Simulation summary

Calculations on the reaction NH3(g) → NH2* + H* (dissociative adsorption; NH2 goes to the In atom and H to the N atom) at two bonded surface atoms (bare In and bare N) on clean InN(11-20) (1.40 nm² cell) with r2SCAN+rVV10 yield a N-In distance at the transition state (a bond that the reaction forms) of 2.18 Å, a H-N distance at the transition state (a bond that the reaction forms) of 1.31 Å, a N-H distance at the transition state (a bond that the reaction breaks) of 1.34 Å and a lower bound on the transition state's imaginary frequency of 1414 cm-1.